HfZrGe2O8 (space group P422, no. 89) by PBEsol+U -> electron band mass 1.07 mₑ
In3Al2GaSe4Te2, sheet by DFT-r2SCAN -> electron band mass 0.23 mₑ
Mg3ZnS2O2 (space group Cmmm, no. 65) by BLYP+D3 -> electron band mass 0.32 mₑ
Al2Ga4P3As3 (space group P1, no. 1) by DFT-PBEsol (remark: doubtful) -> electron band mass 0.35 mₑ
Mg2CdZnO4 (magnesium cadmium zinc oxide) (space group Cm, no. 8) by DFT-PBE -> electron band mass 0.22 mₑ
Tl2ZnI3Cl (space group P21, no. 4) by DFT-PBE -> electron band mass 0.62 mₑ
bismuth telluroiodide (space group P3m1, no. 156), free-standing 2D crystal, 1 layer by DFT (LDA) -> electron band mass 0.16 mₑ
Li4BrCl3 (space group Pm-3m, no. 221) by DFT (LDA) (remark: doubtful) -> electron band mass 0.41 mₑ
Sc5InN6 (scandium indium nitride) (space group Cmmm, no. 65) by DFT-PBE -> electron band mass 0.27 mₑ
Cs2AlGaS4 (cesium aluminum gallium sulfide) (space group C2, no. 5) by DFT-r2SCAN -> electron band mass 0.39 mₑ
Mg2Zn2S3Te (space group Amm2, no. 38) by DFT-PBEsol -> electron band mass 0.19 mₑ
HfMoO5 (hafnium molybdenum oxide) (space group Cm, no. 8) by DFT-PBEsol -> electron band mass 1.04 mₑ
rhombohedral molybdenum disulfide, free-standing 2D crystal, 4 layers by vdW-DF2 -> electron band mass 0.51 mₑ
Al3As2P (space group I-4m2, no. 119) by DFT-PBEsol (remark: doubtful) -> electron band mass 0.32 mₑ
PbZnO2 (lead zinc oxide) (space group P4mm, no. 99), free-standing 2D crystal, 1 layer by DFT-r2SCAN -> electron band mass 0.45 mₑ
Ge3STe2 (space group Cm, no. 8) by DFT-PBEsol -> electron band mass 0.18 mₑ
In2TeSe (space group R3m, no. 160), free-standing 2D crystal, 1 layer by PBE+D4 -> electron band mass 0.18 mₑ
zinc-blende beryllium telluride by GLLB-SC -> electron band mass 0.35 mₑ
In2GaAlO6 (indium gallium aluminum oxide) (space group Cm, no. 8) by DFT-PBE -> electron band mass 0.22 mₑ
palladium selenite (space group P21/m, no. 11), free-standing 2D crystal, 1 layer by GLLB-SC -> electron band mass 3.06 mₑ
SiGeAs2O (space group P21, no. 4) by mBJ -> electron band mass 0.37 mₑ
tetradymite-type Bi2Te2Se (space group R-3m, no. 166) by DFT-r2SCAN -> electron band mass 0.11 mₑ
Bi2Te3 (space group R-3m), sheet, 3 layers by DFT (LDA) -> electron band mass 0.07 mₑ
MgZnSiO4 (space group Imma, no. 74) by DFT-PBE -> electron band mass 0.33 mₑ
MoSeTe (space group P-3m1), sheet, 3 layers by rev-vdW-DF2 -> electron band mass 0.60 mₑ
Cu4I3Br (space group P-43m, no. 215) by PBEsol+U -> electron band mass 0.18 mₑ
In2SeS (space group P63mc) by PBE+D3(BJ) -> electron band mass 0.11 mₑ
Ge2SeTe (space group Cm, no. 8) by DFT (LDA) (remark: doubtful) -> electron band mass 0.21 mₑ
NaLiSe2 (sodium lithium selenide) (space group P3m1, no. 156) by DFT-PBE -> electron band mass 0.21 mₑ
Ga12Te9Se2S (space group P31m, no. 157) by DFT-PBE (remark: doubtful) -> electron band mass 0.12 mₑ
Sn2SiGeS8 (space group C2, no. 5) by DFT-PBEsol -> electron band mass 0.37 mₑ
LiAgTa2O6 (lithium silver tantalum oxide) (space group R32, no. 155) by DFT-PBEsol -> electron band mass 0.60 mₑ